* In2GaBAs4 (I-4), (100) plane strained biaxially by +2%: mBJ calculated min. direct gap 0.986 eV
* P-gold(I) bromide, (001) plane strained biaxially by +1.2%: HSE06 calculated band-gap energy 2.28 eV
* HfW2VO8 (P-4m2): r²SCAN mass per unit volume 8.352 g/cm³, average nearest-neighbor distance 1.971 Å, a-axis lattice constant 3.934 Å, c 9.314 Å, average of the 6 shortest interatomic distances from the W site 1.996 Å
* NaCuTaNbO6 (R3): LDA shear modulus (VRH average) 59.86 GPa, Young's modulus E in the Hill approximation 163.2 GPa, single-crystal elastic constant C11 313.7 GPa, single-crystal elastic constant C12 169.1 GPa, single-crystal elastic constant C13 144.1 GPa